Computed values

Li$_{3}$Al$_{2}$ in R$\bar{3}$m by DFT (r2SCAN) → shear modulus 38 GPa, Young's modulus 86 GPa